{"compound": "Ba3Sb2O8", "space_group": "R-3m", "method": "DFT-r2SCAN", "net spin moment [μB/atom]": 0.00}